Computed values

At the RPBE//rev-vdW-DF2 level, CH3O adsorbed on Mo(110) precovered with 2.9 (CH3)3CN per nm² (1.75 nm² cell) (remark: the same calculation in rev-vdW-DF2 missed its lab check on clean surfaces; the clean surface's cell may differ in width) shows an adsorption energy difference from the bare surface (positive if weaker) of 0.75 eV.

At the r2SCAN+rVV10 level, the band of the Si-O stretch of OH bonded to Si (mixed with the motion of the slab's own bonds; one mode per cell) at the reacting site before the step O-H* + SiMe3(NMe2) → O-SiMe3* + HNMe2 on α-cristobalite SiO2(101) with 2.4 OSiMe3 and 2.4 OH per nm² (1.6 nm² cell) (remark: one of several forms of this termination) shows a mean internuclear distance r of the bonds taking part in the stretch of 1.623 Å, a Cartesian IFC between the bonded atoms in the bond direction of 27.7 eV/Å² and a relative weight of the specified vibration in the band of 78 %.

According to DFT (r2SCAN), the silicon-hydrogen pair ($\mathrm{Si_{C}}$–$\mathrm{H_{i}}$) in 4H-carborundum (on the hexagonal site of C, net spin 1 μB at charge 0 and 0 μB at charge -1, in a metastable form at charge -1) (remark: one charge is never the lowest (negative U); such barriers missed their lab check, and real ones can be far lower) has a classical electron-capture energy barrier from the crossing of the configuration-coordinate curves, initial charge 0 of 0.11 eV, a non-radiative electron-capture barrier by Marcus theory, starting from charge state 0 of 0.06 eV, an E$_{b}$,p (classical, CC diagram, q = -1 before capture) of 0.46 eV and a ΔE$_{b}$ for h⁺ capture (Marcus), initial charge state -1 of 0.15 eV.

According to r2SCAN molecular dynamics, the recoil ejection of HfBr2 from the surface of amorphous HfO$_{2}$ with 6.7 OH per nm², then with OH replaced by Br at 6.7 per nm² (kick along the outward normal to the group HfBr2 as a whole, which has 2 Hf-O and 1 Hf-Br bonds to the surface and whose Hf lies 2.07 Å below the highest atom, 1.19 nm² cell at 0 K, one trajectory after a recoil of 11.31 eV, the departing fragment being the kicked atoms with any ligands that hung on them, less any that have broken away) (remark: may be off, as the trajectory didn't conserve energy well; a learned potential made the glass) has a restoring force on the departing fragment at 23.04 fs of 4.56 eV/Å, a restoring force on the departing fragment at 43.92 fs of 2.54 eV/Å, a restoring force on the departing fragment at 67.82 fs of 3.62 eV/Å, a restoring force on the departing fragment at 94.31 fs of -0.10 eV/Å, a restoring force on the departing fragment at 124.06 fs of 4.50 eV/Å and a restoring force on the departing fragment at 158.27 fs of 2.51 eV/Å.

According to hybrid DFT (HSE06), a sulfur-on-oxygen substitution ($\mathrm{S_{O}}$) in cassiterite (tin(IV) oxide) (net spin 1 μB at charge +5 and 0 μB at charge +4) (remark: one charge is never the lowest (negative U); the same atoms are lower as another defect; it has rearranged away from the named sites; an unsure charge correction; from an extrapolated curve; such barriers missed their lab check, and real ones can be far lower) has a classical electron-capture energy barrier from the crossing of the configuration-coordinate curves, initial charge +5 of 0.10 eV.

At the LAK on r2SCAN geometries level, an O atom (bonded to 1 In, 1 Ga and 1 Zn at 1.81 to 2.11 Å) in non-crystalline In–Ga–Zn oxide with [In]:[Ga]:[Zn] = 3:1:1 (defect-free, quenched sample 6) (remark: such values missed their lab check; a learned potential made the glass) shows a ¹⁷O quadrupole coupling C_Q (eQV_zz/h) of 5.37 MHz.

According to PBEsol on r2SCAN geometries, chromium diffusion via vacancies in tantalum heminitride in P$\bar{3}$1m (on Ta's site, paired with a vacancy of Ta) (remark: not checked against measurements) has a solute–vacancy binding enthalpy at 0 K (positive when the pair is bound) of 0.37 eV.

According to DFT (PBEsol), the band of the C-H stretch of CH3 bonded to N (the 5th highest in wavenumber of 7 such; 2 modes per cell) at the reacting site after the step Ta(NMe2)5 → Ta(NMe2)4* + NMe2* on pristine Ru(0001) slab (1.0 nm² cell) (remark: not checked against measurements; another conformer than in r2SCAN+rVV10; the product may have lower forms) has a per-cell infrared absorption intensity for light polarized normal to the surface of 0.3 km/mol.

At the G0W0@ωB97X-D3(BJ)//ωB97X-D3(BJ) level, gaseous SiH3I (name: iodosilane) (remark: not checked against measurements) shows an ionization energy of occupied level 5, counted from the highest, degenerate levels grouped of 21.5 eV.

According to hybrid DFT (HSE06), the nickel interstitial ($\mathrm{Ni_{i}}$) in α-aluminium oxide in R$\bar{3}$c (charge +2, spin 1, about S6 symmetry, nucleus: O with 4 Al at 1.85 to 1.99 Å, 4.62 Å from the atom with the most spin, mean of 6 alike) has an isotropic ¹⁷O hyperfine constant A$_{iso}$ of -0.61 MHz, an anisotropic part b of the ¹⁷O hyperfine interaction (A∥ = a$_{iso}$ + 2b) of -0.25 MHz, a C$_{Q}$(¹⁷O) of 2.42 MHz, an electric field gradient asymmetry parameter of 0.54, an atomic spin population (Voronoi partitioning) of 0.002 electrons and a l = 1 component of the spin population in the atom's PAW sphere of 0.001 electrons.

At the DFT (r2SCAN) level, the beryllium-oxygen pair ($\mathrm{Be_{In}}$–$\mathrm{O_{P}}$) in zinc blende indium monophosphide (charge +2, Cs symmetry, local vibrational mode: the 8th highest of 8 found about its light atoms, in a phonon gap) shows a mode KE fraction on one P at 2.16 Å from defect Be (lower of 2 values) of 0.06.

According to PBEsol ΔSCF on r2SCAN geometries, an O atom (bonded to 2 Al at 1.77 to 1.87 Å and 1 W at 2.53 Å; bonded to the added W; 4.6 Å into the amorphous Al2O3 from the electrode's outer plane) at W on Al's site (2.4 Å into the amorphous Al2O3 from the electrode's outer plane) in a stack of amorphous Al$_{2}$O$_{3}$ layer between (110)-oriented tungsten electrodes with an additional 6.2 oxygen atoms per square nanometre (remark: atoms' shifts narrowly missed their lab check; one small model of the interface; the stack has a lower, rebuilt form; includes a wider rearrangement of the stack; the shift's zero is unsure by a few tenths of an eV) has an O 1s CLS vs. the mean BE 3–5.5 Å from the metal in defect-free a-Al$_{2}$O$_{3}$ of -1.99 eV, an initial-state binding-energy shift ΔE$_{init}$ of O 1s w.r.t. the site average in pristine a-Al$_{2}$O$_{3}$ at a distance of 3 to 5.5 Å from the metal of -1.35 eV and a final-state term of ΔE$_{B}$(O 1s) relative to the mean E$_{B}$ at 3–5.5 Å from the metal in defect-free amorphous Al$_{2}$O$_{3}$ of -0.64 eV.

According to DFT (r2SCAN), a Zn atom (bonded to 4 O; 3.38 Å from the defect) at an O vacancy (charge +2; the missing O was bonded to 1 Ga and 3 Zn; nearest metals Zn at 2.3 Å, Zn at 2.4 Å, Zn at 2.6 Å, Ga at 3.0 Å and Zn at 3.4 Å) in non-crystalline In–Ga–Zn oxide with [In]:[Ga]:[Zn] = 2:1:3 (remark: such values missed their lab check; a learned potential made the glass) has a ⁶⁷Zn quadrupole coupling constant (C_Q) of 13.8 MHz and a quadrupolar asymmetry parameter η$_{Q}$ of 0.88.

According to PBEsol on HSE06 geometries, the gallium-vacancy pair ($\mathrm{Ga_{Ge}}$–$\mathrm{v_{O}}$) in rutile germanium oxide in P4$_{2}$/mnm (charge 0, spin 1/2, about Cs symmetry, nucleus: Ge with 5 O at 1.86 to 1.93 Å, with the most spin) (remark: this charge is never the stable one) has a ⁷³Ge quadrupolar coupling constant of -13.4 MHz and an atomic spin population (Voronoi partitioning) of 0.310 electrons.

At the r2SCAN+rVV10 level, polar orthorhombic ZrO$_{2}$ (space group 29) with cation-site Lu at 6.25% and compensating O vacancies on 1.56% of the O sublattice ((001) film at -2% biaxial strain, one quasi-random Zr30Lu2O63 cell, uniform polarization reversal with oxygen crossing the cation planes, through Pbcm) shows a transition-state volume per cation of 32.92 Å^3 and a computed band gap E$_{g}$ (at the transition state) of 3.30 eV.

According to binary-encounter-Bethe (BEB) theory on Hartree-Fock orbitals with an ωB97M-V threshold, gaseous MgPh2 (name: diphenylmagnesium) (remark: not checked against measurements) has a total ionisation cross section σ$_{ion}$ for 70 eV electrons of 29.0 Å², a total ionisation cross section σ$_{ion}$ for 100 eV electrons of 27.8 Å², a total ionisation cross section σ$_{ion}$ for 200 eV electrons of 21.6 Å², a total ionisation cross section σ$_{ion}$ for 500 eV electrons of 12.5 Å² and a total ionisation cross section σ$_{ion}$ for 1000 eV electrons of 7.55 Å².